Crystal; Functional; Remark; Site energy difference (final site minus initial site) [eV]
C diffusion via the O–Hf–NH path at the SiO2/Si(110) interface (Hf on the Si⁴⁺ site, NH on the O site, model A, around site 10, ∠Si–O–Si = 131° and 138°); PET-MAD (a learned potential); -; -1.60
Se hopping along Si⁰-Si²⁺-O at a Si(001)/SiO2 interface, model B (entry 21: Si-Si 2.35 Å, Si-O-Si 142°) at -1.5% strain; r²SCAN (VASP, relaxed, mesh: 1, repeats: 2x2x1, spin orbit: False); -; 2.57
a-SiO2 model B O hop at site 32 (path O-Si⁴⁺-O, Si-O-Si 129°/137°); HSE06 (CP2K, on relaxed structures, auxiliary basis: admm-tz2p); -; 0.150
phosphorus migrating along Si⁰-Si¹⁺-O at a rough interface between (001)-oriented silicon and SiO2 (entry no. 29, 2.36 Å Si-Si bond, 144° Si-O-Si angle); PET-MAD (a learned potential); -; 1.00
P migration along Se–O–Si⁴⁺ (Se on a Si³⁺ site) at the Si(110)/SiO2 interface (model A, across bridge 6, Si–O–Si angle 131°); DFT-HSE06; the structure didn't stay intact; 1.17
Si migration along O-Si⁴⁺-O in amorphous SiO2 under +1.5% strain (model E, around site 32, Si-O-Si angles 120° and 133°); r²SCAN (VASP, relaxed, mesh: 1, repeats: 2x2x1); -; 0.610
B hopping along Si⁰-Si²⁺-O at a Si(001)/SiO2 interface, model A (entry 34: Si-Si 2.38 Å, Si-O-Si 142°); r²SCAN (VASP, relaxed, arrangements: 3); -; -0.410
As hopping along Si²⁺-O-Si³⁺ at a rough Si(001)/SiO2 interface (across 30: Si-O-Si 171°) at +6.0% strain; HSE06 (VASP, on relaxed structures, arrangements: 3); -; 0.000